Simulation summary

| Formula | System | Functional | Remark | Length of the new O-Si bond in the product [angstrom] |
|---|---|---|---|---|
| amorphous Si3N4 with 4.3 NH2 and 4.3 NH per nm² | reaction C2F3O2* + H2O → CF3COOH + OH* at a full inhibitor layer of CF3COOH (bound by CF3COOH + NH2* → C2O2F3* + NH3; 3.4 per nm²), 1.16 nm² cell | r²SCAN+rVV10 | its edge-sharing tetrahedra may be unusually reactive; one patch of a glass that a learned potential made; the slab has a lower form | 1.63 |